Computed values

LDA gives an NbOI2-type monolayer of NbOFCl (Cl and F on alternate bridges, with the metals paired across Cl) (in a form with no polar shift, on its own relaxed lattice) (remark: not checked against measurements; it has no polar well) an energy difference ΔE (this structure minus the polar one) of 0.08 meV per 8-atom cell. r2SCAN+rVV10 gives single-layer NbOI₂-type NbOClBr with Cl up and Br down (lowest-energy configuration from a 1 × 2 cell search at the polar-phase lattice constants, P1) (remark: not checked against measurements; only roughly relaxed, and may have returned to the polar or another known form) an energy difference ΔE (this structure minus the polar one) of 3 meV per 8-atom cell, a magnitude of the vacuum-level offset between its two sides of 0.44 V and a thickness between the outermost atomic planes of 4.06 Å.